Computed values

## NbV3O8 in Cm
r2SCAN+U results
volume: 12.2 Å³ per atom

## monoclinic InTaO4
r2SCAN+rVV10 results
energy of formation: -2.68 eV per atom

## LiGaMo2O8 in P-1
r²SCAN results
shear modulus: 32 GPa
Young's modulus: 81 GPa

## Zr2CoAl8 in P4/mmm
r²SCAN results
density: 4.22 g/cm³
energy above competing phases: 3 meV/atom
cohesive energy: 4.58 eV/atom
states at Fermi level: 0.27 per eV per atom

## Lu2V2O7 in C2/m, (111) surface
r²SCAN results
surface energy: 0.99 J/m²

## VMo5B4 in P4/m
r²SCAN results
energy of formation: -0.51 eV per atom

## Ca2Au7Al3 in P2/m, (001) surface
r²SCAN results
surface energy: 0.97 J/m²

## V5Ge3 in P63/mcm
r2SCAN+rVV10 results
density: 6.93 g/cm³
energy above competing phases: 43 meV/atom
cohesive energy: 5.01 eV/atom
states at Fermi level: 0.67 per eV per atom